Compound & Symmetry & System & Method & Remark & Surface energy per unit area [J m-2] \\
\hline
(110) ordered W₀.₁Mo₀.₉ surface & No. 123 & film thickness 4.4 Å & EAM (force field) & - & 2.19 \\
(100) TiSiNbGe₃ surface & No. 5 & film thickness 4.3 Å & r2SCAN & - & 1.22 \\
(001) monoclinic sodium metathioantimonite surface & - & film thickness 5.7 Å & LDA & doubtful: it includes the strain energy of another functional's geometry & 0.29 \\
LaYS3 & P21/m & (010) surface, 11.9 Å film & r2SCAN+SOC & doubtful: it includes the strain energy of another functional's geometry & 0.90 \\
Hf2Nb2CN3 & P2/m & (110) surface, 13.3 Å film & r2SCAN & - & 2.15 \\
Sr2NbO4 & I4/mmm & (100) surface, 10.0 Å film & PBEsol & - & 1.04 \\
(100) TiRh₂Sn surface & No. 139 & film thickness 6.1 Å & PET-MAD-S 1.6 (machine-learned potential) & - & 1.85 \\
(0001) Ru₄Rh₃ surface & No. 176 & film thickness 6.4 Å & HSE06 & doubtful: it includes the strain energy of another functional's geometry & 2.72 \\
(010) Cu₂GeO₃ surface & No. 9 & film thickness 5.3 Å & MACE-MPA-0 (machine-learned potential) & - & 0.66 \\
(010) Sn₆SSe₅ surface & No. 12 & film thickness 18.9 Å & HSE06 & doubtful: it includes the strain energy of another functional's geometry & 0.26 \\
(110) Sc₄Te₄Se surface & No. 12 & film thickness 3.8 Å & r2SCAN & - & 0.63 \\
(100) YCoGe₂ surface & No. 63 & film thickness 8.2 Å & HSE06 & doubtful: it includes the strain energy of another functional's geometry & 1.54 \\
Sc2MnNiO6 & P21/c & (010) surface, 10.7 Å film & r2SCAN & not the ground state & 1.71 \\
(100) LaIrRhAs₂ surface & No. 129 & film thickness 8.6 Å & PBEsol & - & 1.17 \\
Ca3RhCu & Pmmn & (001) surface, 6.5 Å film & GAM & - & 0.60 \\
RhCoNiAl3 & P3m1 & (11-20) surface, 8.2 Å film & PET-OMat-S (machine-learned potential) & - & 1.63 \\